Relaxed structures from a DFT study of monolayer SnS2 on a polar monolayer of CuGaP2Se6; √3×√3 on 1×1 cells, rotated by 30°, the polar layer strained to fit

They can include metastable forms, forms that only their symmetry keeps from distorting, and reference structures, such as a clean host or a free molecule. Many lattices were held, and may come from another functional.

A free-standing sheet (1 Cu, 1 Ga, 2 P and 6 Se atoms), relaxed in r2SCAN+rVV10:
10
Lattice="5.4828 -3.1655 0 5.4828 3.1655 0 0 0 18" pbc="T T F"
Se 5.52 -1.052 7.298
Se 9.117 -1.024 7.298
Se 7.294 2.077 7.298
P 0 0 7.864
Ga 7.31 0 8.761
P 0 0 10.085
Cu 3.655 0 10.252
Se 7.214 -1.924 10.7
Se 9.024 0.879 10.7
Se 5.692 1.045 10.7

A free-standing sheet (1 Cu, 1 Ga, 2 P and 6 Se atoms), relaxed in rev-vdW-DF2:
10
Lattice="5.5142 -3.1836 0 5.5142 3.1836 0 0 0 18" pbc="T T F"
Se 9.171 -1.064 7.282
Se 5.522 -1.043 7.282
Se 7.364 2.107 7.282
P 0 0 7.853
Ga 7.352 0 8.739
P 0 0 10.096
Cu 3.676 0 10.277
Se 7.261 -1.911 10.716
Se 9.053 0.877 10.716
Se 5.743 1.034 10.716

A free-standing sheet (1 Cu, 1 Ga, 2 P, 6 S, 6 Se and 3 Sn atoms), loosely relaxed in rev-vdW-DF2:
19
Lattice="5.5142 -3.1836 0 5.5142 3.1836 0 0 0 24" pbc="T T F"
Se 5.498 -1.069 6.937
Se 1.839 -1.043 6.937
Se 3.691 2.112 6.937
P 7.352 0 7.507
Ga 3.676 0 8.386
P 7.352 0 9.753
Cu 0 0 9.958
Se 3.582 -1.903 10.371
Se 5.372 0.87 10.371
Se 2.075 1.033 10.371
S 7.346 -2.122 14.09
S 5.518 1.066 14.09
S 9.193 1.056 14.09
Sn 0 0 15.585
Sn 3.676 0 15.573
Sn 7.352 0 15.582
S 1.843 -1.06 17.067
S 5.511 -1.057 17.067
S 3.674 2.118 17.067

A free-standing sheet (1 Cu, 1 Ga, 2 P, 6 S, 6 Se and 3 Sn atoms), loosely relaxed in rev-vdW-DF2:
19
Lattice="5.5142 -3.1836 0 5.5142 3.1836 0 0 0 24" pbc="T T F"
Se 5.498 -1.066 7.245
Se 1.842 -1.045 7.245
Se 3.689 2.111 7.245
P 7.352 0 7.82
Ga 3.676 0 8.695
P 7.352 0 10.066
Cu 0 0 10.245
Se 3.589 -1.907 10.679
Se 5.371 0.879 10.679
Se 2.068 1.029 10.679
S 5.516 -1.067 13.778
S 9.194 -1.057 13.778
S 7.347 2.124 13.778
Sn 3.678 -2.124 15.271
Sn 1.836 1.06 15.271
Sn 5.514 1.063 15.271
S 0 0 16.763
S 3.676 0 16.752
S 7.352 0 16.753

A free-standing sheet (1 Cu, 1 Ga, 2 P, 6 S, 6 Se and 3 Sn atoms), loosely relaxed in rev-vdW-DF2:
19
Lattice="5.5142 -3.1836 0 5.5142 3.1836 0 0 0 24" pbc="T T F"
Se 5.502 -1.071 7.23
Se 1.836 -1.046 7.23
Se 3.691 2.116 7.23
P 7.352 0 7.807
Ga 3.676 0 8.664
P 7.352 0 10.053
Cu 0 0 10.378
Se 3.574 -1.892 10.672
Se 5.366 0.857 10.672
Se 2.089 1.035 10.672
S 0 0 13.77
S 3.676 0 13.784
S 7.352 0 13.776
Sn 1.838 -1.061 15.268
Sn 5.514 -1.061 15.268
Sn 3.676 2.122 15.268
S 7.349 -2.122 16.754
S 5.516 1.064 16.754
S 9.192 1.058 16.754

A free-standing sheet (1 Cu, 1 Ga, 2 P, 6 S, 6 Se and 3 Sn atoms), loosely relaxed in rev-vdW-DF2:
19
Lattice="5.5142 -3.1836 0 5.5142 3.1836 0 0 0 24" pbc="T T F"
Se 5.5 -1.071 7.21
Se 1.836 -1.044 7.21
Se 3.692 2.115 7.21
P 7.352 0 7.782
Ga 3.676 0 8.652
P 7.352 0 10.029
Cu 0 0 10.269
Se 3.579 -1.897 10.645
Se 5.367 0.864 10.645
Se 2.082 1.032 10.645
S 0 0 13.805
S 3.676 0 13.819
S 7.352 0 13.812
Sn 3.676 -2.123 15.303
Sn 1.838 1.061 15.303
Sn 5.515 1.061 15.303
S 5.516 -1.064 16.788
S 9.192 -1.058 16.788
S 7.349 2.122 16.788

A free-standing sheet (1 Cu, 1 Ga, 2 P, 6 S, 6 Se and 3 Sn atoms), loosely relaxed in rev-vdW-DF2:
19
Lattice="5.5142 -3.1836 0 5.5142 3.1836 0 0 0 24" pbc="T T F"
Se 5.499 -1.071 6.933
Se 1.837 -1.043 6.933
Se 3.692 2.114 6.933
P 7.352 0 7.503
Ga 3.676 0 8.379
P 7.352 0 9.748
Cu 0 0 9.969
Se 3.58 -1.901 10.368
Se 5.371 0.868 10.368
Se 2.077 1.034 10.368
S 7.35 -2.123 14.093
S 5.515 1.063 14.093
S 9.192 1.059 14.093
Sn 1.837 -1.061 15.582
Sn 5.514 -1.062 15.582
Sn 3.677 2.123 15.582
S 0 0 17.072
S 3.676 0 17.068
S 7.352 0 17.069

A free-standing sheet (1 Cu, 1 Ga, 2 P, 6 S, 6 Se and 3 Sn atoms), relaxed in r2SCAN+rVV10:
19
Lattice="5.4828 -3.1655 0 5.4828 3.1655 0 0 0 24" pbc="T T F"
Se 1.861 -1.054 7.238
Se 5.465 -1.027 7.238
Se 3.639 2.081 7.238
P 7.31 0 7.808
Ga 3.655 0 8.688
P 7.31 0 10.034
Cu 0 0 10.241
Se 3.56 -1.917 10.642
Se 5.363 0.876 10.642
Se 2.043 1.041 10.642
S 5.484 -1.065 13.824
S 9.146 -1.049 13.824
S 7.301 2.115 13.824
Sn 0 0 15.305
Sn 3.655 0 15.287
Sn 7.31 0 15.289
S 3.649 -2.106 16.761
S 5.482 1.048 16.761
S 1.834 1.058 16.761

A free-standing sheet (1 Cu, 1 Ga, 2 P, 6 S, 6 Se and 3 Sn atoms), loosely relaxed in rev-vdW-DF2:
19
Lattice="5.5142 -3.1836 0 5.5142 3.1836 0 0 0 24" pbc="T T F"
Se 3.903 -2.149 6.918
Se 1.702 0.877 6.918
Se 5.423 1.271 6.918
Cu 7.352 0 7.361
P 3.676 0 7.541
Ga 0 0 8.892
P 3.676 0 9.787
Se 5.524 -1.081 10.358
Se 9.203 -1.042 10.358
Se 7.33 2.124 10.358
S 5.515 -1.06 14.11
S 9.189 -1.061 14.11
S 7.353 2.121 14.11
Sn 7.353 -2.122 15.599
Sn 5.515 1.06 15.599
Sn 9.189 1.061 15.599
S 0 0 17.084
S 3.676 0 17.086
S 7.352 0 17.088

A free-standing sheet (1 Cu, 1 Ga, 2 P, 6 S, 6 Se and 3 Sn atoms), loosely relaxed in rev-vdW-DF2:
19
Lattice="5.5142 -3.1836 0 5.5142 3.1836 0 0 0 24" pbc="T T F"
Se 3.905 -2.149 7.219
Se 1.701 0.876 7.219
Se 5.423 1.272 7.219
Cu 7.352 0 7.658
P 3.676 0 7.84
Ga 0 0 9.197
P 3.676 0 10.087
Se 5.534 -1.073 10.653
Se 9.191 -1.038 10.653
Se 7.332 2.111 10.653
S 0 0 13.807
S 3.676 0 13.813
S 7.352 0 13.803
Sn 5.515 -1.064 15.298
Sn 9.192 -1.059 15.298
Sn 7.35 2.123 15.298
S 7.354 -2.12 16.783
S 5.515 1.059 16.783
S 9.188 1.062 16.783

A free-standing sheet (1 Cu, 1 Ga, 2 P, 6 S, 6 Se and 3 Sn atoms), loosely relaxed in rev-vdW-DF2:
19
Lattice="5.5142 -3.1836 0 5.5142 3.1836 0 0 0 24" pbc="T T F"
Se 3.904 -2.149 6.918
Se 1.702 0.877 6.918
Se 5.423 1.271 6.918
Cu 7.352 0 7.359
P 3.676 0 7.54
Ga 0 0 8.892
P 3.676 0 9.786
Se 5.524 -1.082 10.357
Se 9.203 -1.042 10.357
Se 7.329 2.124 10.357
S 5.516 -1.058 14.111
S 9.187 -1.061 14.111
S 7.354 2.119 14.111
Sn 0 0 15.595
Sn 3.676 0 15.601
Sn 7.352 0 15.603
S 3.679 -2.123 17.087
S 1.836 1.059 17.087
S 5.513 1.064 17.087

A free-standing sheet (1 Cu, 1 Ga, 2 P, 6 S, 6 Se and 3 Sn atoms), loosely relaxed in rev-vdW-DF2:
19
Lattice="5.5142 -3.1836 0 5.5142 3.1836 0 0 0 24" pbc="T T F"
Se 3.905 -2.149 7.24
Se 1.701 0.877 7.24
Se 5.423 1.272 7.24
Cu 7.352 0 7.68
P 3.676 0 7.861
Ga 0 0 9.218
P 3.676 0 10.106
Se 5.53 -1.075 10.675
Se 9.194 -1.041 10.675
Se 7.333 2.116 10.675
S 0 0 13.782
S 3.676 0 13.788
S 7.352 0 13.781
Sn 7.349 -2.123 15.274
Sn 5.515 1.064 15.274
Sn 9.192 1.059 15.274
S 1.841 -1.063 16.761
S 5.514 -1.058 16.761
S 3.673 2.12 16.761

A free-standing sheet (1 Cu, 1 Ga, 2 P, 6 S, 6 Se and 3 Sn atoms), loosely relaxed in rev-vdW-DF2:
19
Lattice="5.5142 -3.1836 0 5.5142 3.1836 0 0 0 24" pbc="T T F"
Se 3.905 -2.149 7.257
Se 1.7 0.876 7.257
Se 5.423 1.273 7.257
Cu 7.352 0 7.7
P 3.676 0 7.874
Ga 0 0 9.239
P 3.676 0 10.12
Se 5.547 -1.057 10.682
Se 9.17 -1.035 10.682
Se 7.339 2.091 10.682
S 7.352 -2.117 13.776
S 5.519 1.059 13.776
S 9.186 1.059 13.776
Sn 5.517 -1.059 15.267
Sn 9.187 -1.06 15.267
Sn 7.353 2.118 15.267
S 0 0 16.748
S 3.676 0 16.748
S 7.352 0 16.76

A free-standing sheet (1 Cu, 1 Ga, 2 P, 6 S, 6 Se and 3 Sn atoms), relaxed in r2SCAN+rVV10:
19
Lattice="5.4828 -3.1655 0 5.4828 3.1655 0 0 0 24" pbc="T T F"
Se 3.865 -2.12 7.244
Se 1.714 0.879 7.244
Se 5.387 1.242 7.244
Cu 7.31 0 7.698
P 3.655 0 7.857
Ga 0 0 9.184
P 3.655 0 10.082
Se 5.482 -1.075 10.638
Se 1.811 -1.044 10.638
Se 3.673 2.119 10.638
S 7.31 -2.102 13.831
S 5.49 1.051 13.831
S 9.131 1.051 13.831
Sn 0 0 15.295
Sn 3.655 0 15.296
Sn 7.31 0 15.311
S 5.478 -1.059 16.768
S 1.827 -1.049 16.768
S 3.661 2.108 16.768

A free-standing sheet (1 Cu, 1 Ga, 2 P, 6 S, 6 Se and 3 Sn atoms), relaxed in rev-vdW-DF2:
19
Lattice="5.5142 -3.1836 0 5.5142 3.1836 0 0 0 24" pbc="T T F"
Se 5.498 -1.065 7.26
Se 1.843 -1.046 7.26
Se 3.687 2.111 7.26
P 7.352 0 7.838
Ga 3.676 0 8.709
P 7.352 0 10.087
Cu 0 0 10.257
Se 3.592 -1.907 10.696
Se 5.37 0.88 10.696
Se 2.067 1.027 10.696
S 5.515 -1.076 13.761
S 9.203 -1.053 13.761
S 7.339 2.129 13.761
Sn 3.676 0 15.244
Sn 7.352 0 15.245
Sn 0 0 15.268
S 3.667 -2.117 16.739
S 1.848 1.066 16.739
S 5.514 1.05 16.739

A free-standing sheet (1 Cu, 1 Ga, 2 P, 6 S, 6 Se and 3 Sn atoms), relaxed in rev-vdW-DF2:
19
Lattice="5.5142 -3.1836 0 5.5142 3.1836 0 0 0 24" pbc="T T F"
Se 3.906 -2.149 7.278
Se 1.7 0.876 7.278
Se 5.423 1.273 7.278
Cu 7.352 0 7.723
P 3.676 0 7.893
Ga 0 0 9.262
P 3.676 0 10.141
Se 5.549 -1.053 10.702
Se 9.166 -1.035 10.702
Se 7.342 2.089 10.702
S 7.35 -2.11 13.752
S 5.526 1.057 13.752
S 9.181 1.053 13.752
Sn 0 0 15.237
Sn 3.676 0 15.234
Sn 7.352 0 15.258
S 1.839 -1.051 16.729
S 5.505 -1.065 16.729
S 3.684 2.116 16.729

A free-standing sheet (1 Cu, 1 Ga, 2 P and 6 Se atoms), relaxed in optB86b-vdW:
10
Lattice="5.5041 -3.1778 0 5.5041 3.1778 0 0 0 18" pbc="T T F"
Se 9.152 -1.067 7.286
Se 5.508 -1.037 7.286
Se 7.356 2.104 7.286
P 0 0 7.853
Ga 7.339 0 8.747
P 0 0 10.094
Cu 3.669 0 10.23
Se 7.252 -1.908 10.712
Se 9.035 0.879 10.712
Se 5.73 1.029 10.712

A free-standing sheet (1 Cu, 1 Ga, 2 P, 6 S, 6 Se and 3 Sn atoms), relaxed in optB86b-vdW:
19
Lattice="5.5041 -3.1778 0 5.5041 3.1778 0 0 0 24" pbc="T T F"
Se 5.486 -1.068 7.263
Se 1.837 -1.039 7.263
Se 3.686 2.107 7.263
P 7.339 0 7.836
Ga 3.669 0 8.716
P 7.339 0 10.082
Cu 0 0 10.212
Se 3.589 -1.905 10.691
Se 5.359 0.883 10.691
Se 2.06 1.022 10.691
S 5.505 -1.074 13.756
S 9.185 -1.051 13.756
S 7.326 2.125 13.756
Sn 3.669 0 15.239
Sn 7.339 0 15.241
Sn 0 0 15.264
S 3.661 -2.113 16.736
S 5.503 1.049 16.736
S 1.844 1.064 16.736

A free-standing sheet (1 Cu, 1 Ga, 2 P, 6 S, 6 Se and 3 Sn atoms), relaxed in optB86b-vdW:
19
Lattice="5.5041 -3.1778 0 5.5041 3.1778 0 0 0 24" pbc="T T F"
Se 3.894 -2.149 7.276
Se 1.696 0.88 7.276
Se 5.418 1.269 7.276
Cu 7.339 0 7.775
P 3.669 0 7.891
Ga 0 0 9.246
P 3.669 0 10.135
Se 5.542 -1.053 10.692
Se 9.149 -1.03 10.692
Se 7.325 2.083 10.692
S 7.337 -2.108 13.751
S 5.514 1.056 13.751
S 9.166 1.053 13.751
Sn 0 0 15.238
Sn 3.669 0 15.235
Sn 7.339 0 15.256
S 1.836 -1.051 16.73
S 5.496 -1.063 16.73
S 3.676 2.114 16.73
